Calculated properties

[HISS] N vacancy near the interface of Si3N4 on polar GaN surfaces, Ga-face GaN(0001)/Si3N4, interface no. 1, 1.4 Å on the GaN side (remark: one site in one model; one charge is only metastable; the defect moves or rebonds away from this site; the same calculation in HSE06 missed its lab check): thermodynamic charge transition level ε(-1/-3) referenced to the GaN valence band maximum = 4.33 eV